Simulation summary

According to vdW-DF-cx, CsRbAuF<sub>6</sub> in Cm, #8 (remark: doubtful: the average over energy may be far from the value at the Fermi level itself, and can even change the other way) has a density of states N(E) averaged over approximately E<sub>F</sub> ± 0.2 eV of 0.599 states/eV per atom.
At the r2SCAN level, Hf<sub>4</sub>RhIn in P4/mmm, #123 (ε<sub>biax</sub> = +1.2% in the (001) plane) shows a density of states N(E) averaged over approximately E<sub>F</sub> ± 0.2 eV of 0.598 states/eV per atom, an E<sub>strain</sub> of 2.291 meV/atom and a mean in-plane normal stress in the tension-positive convention of 1.521 GPa.
According to r2SCAN, AgAu2In2Pd in #5 (remark: doubtful: the cells may differ in a second way, such as a distortion that only some of them made, so their differences needn't come from the stated change) has a density of states N(E) averaged over approximately E<sub>F</sub> ± 0.2 eV of 0.270 states/eV per atom, a polycrystalline shear modulus in the Voigt-Reuss-Hill approximation of 20.40 GPa and a Hill Young's modulus E<sub>H</sub> of 57.61 GPa.
At the PBEsol level, SrPdAg4 in P-6m2 (on the lattice of SrPdCu4) shows a density of states N(E) averaged over approximately E<sub>F</sub> ± 0.2 eV of 0.228 states/eV per atom.
According to MS-B86bl, Zr<sub>4</sub>GaSnC<sub>2</sub> in P-6m2, #187 has a density of states N(E) averaged over approximately E<sub>F</sub> ± 0.2 eV of 0.293 states/eV per atom.
According to PBEsol, MgLaPt in P4/nmm, #129 has a density of states N(E) averaged over approximately E<sub>F</sub> ± 0.2 eV of 0.661 states/eV per atom, a polycrystalline shear modulus in the Voigt-Reuss-Hill approximation of 17.40 GPa, a Hill Young's modulus E<sub>H</sub> of 48.58 GPa, a single-crystal elastic constant C11 of 99.95 GPa, a single-crystal elastic constant C12 of 72.31 GPa and a single-crystal elastic constant C13 of 67.22 GPa.
According to HSEsol, Nd2Ru2GeSi in P4mm (at 4 GPa) has a density of states N(E) averaged over approximately E<sub>F</sub> ± 0.2 eV of 0.518 states/eV per atom, a spin polarization ratio near the Fermi energy of -20.06 % and a highest spin magnetic moment among all atomic sites of 3.128 μB.
According to HISS+SOC, ordered TaTiGe<sub>0.5</sub>Si<sub>0.5</sub> in P4mm, #99 has a density of states N(E) averaged over approximately E<sub>F</sub> ± 0.2 eV of 0.362 states/eV per atom.
At the r2SCAN level, IrPtGe in F-43m shows a density of states N(E) averaged over approximately E<sub>F</sub> ± 0.2 eV of 0.307 states/eV per atom and a ⟨v<sub>F</sub>⟩ of 10.10 10⁵ m/s.
At the v2-sregTM level, PtCoO<sub>2</sub> in R-3m, #166 (remark: doubtful: the average over energy may be far from the value at the Fermi level itself, and can even change the other way) shows a density of states N(E) averaged over approximately E<sub>F</sub> ± 0.2 eV of 0.133 states/eV per atom.
According to TPSS, Hf<sub>3</sub>CuAl<sub>3</sub>Si<sub>2</sub> in P-62m, #189 has a density of states N(E) averaged over approximately E<sub>F</sub> ± 0.2 eV of 0.344 states/eV per atom.
At the HSE06 level, Nb<sub>2</sub>N in P4<sub>2</sub>/mnm, #136 shows a density of states N(E) averaged over approximately E<sub>F</sub> ± 0.2 eV of 0.574 states/eV per atom.